At the r²SCAN+U+rVV10 shifted to the HSE06 gap level, Fe2ZrI8 (#12) shows a n (E ∥ b, λ = 589 nm) of 2.29, a refractive index n at 16° from [100] (λ = 589 nm) of 2.52 and a n(589 nm) at 60° from c of 2.57.

At the r²SCAN+U level, ErIG (Er3Fe5O12) shows a shortest Fe–O bond length of 1.87 angstrom and a shortest Er–O bond length of 2.34 angstrom.

According to DFT-r2SCAN, Sc2NbGa3 (#65) has a n(Sc 3d) per atom summed over filled states of 1.9, a band center ε_3d − E_F of occupied Sc states of -1.87 eV, a n(Nb 4d) per atom summed over filled states of 4.4, a band center ε_4d − E_F of occupied Nb states of -1.93 eV, a n(Ga 4s) per atom summed over filled states of 1.1 and a band center ε_4s − E_F of occupied Ga states of -6.81 eV.

At the DFT-HSE06 level, Li3PmSm2Te6 (#12) (remark: 4f levels left out) shows a theoretical bandgap energy of 1.4 eV.

According to DFT-r2SCAN, Y5IrS4 (#139) has a DOS at the Fermi level of 0.44 per eV per atom.

At the DFT-r2SCAN level, Sr3Cu2Al7 (#166) shows a n(Cu 3d) per atom summed over filled states of 9.7, a band center ε_3d − E_F of occupied Cu states of -3.48 eV, a n(Al 3p) per atom summed over filled states of 2.6 and a band center ε_3p − E_F of occupied Al states of -2.66 eV.

At the r²SCAN + spin-orbit coupling level, C9H11N3O2S (P-1) shows a spin splitting ΔE_VB of 0.00 meV, a valence-band spin-splitting strength α_v of 0.00 eV Å, a conduction-electron spin splitting of 0.00 meV and a conduction-band spin-splitting coefficient α of 0.00 eV Å.

At the DFT-r2SCAN level, Y2Au6In (#164) shows a real part ε_1 of the complex permittivity for 633 nm light of -12 and an imaginary dielectric function ε_2(633 nm) of 17.